At the HSE06 hybrid DFT level, interstitial hydrogen close to the interface of m-ZrO2(001) with amorphous SiO2 (0.7 Å deep in the amorphous SiO2 measured from interface #1, number of bonds: 1 to O for charge +1 e, 1 to Si for charge -1 e) (remark: one site in one model; its depth differs with its charge; this method missed its lab check) shows a transition level above valence band of monoclinic ZrO2 (+1/-1) of 4.29 eV, a transition level below conduction band of monoclinic ZrO2 (+1/-1) of 0.92 eV, a transition level above valence band of amorphous SiO2 (+1/-1) of 4.83 eV and a transition level below conduction band of amorphous SiO2 (+1/-1) of 2.65 eV.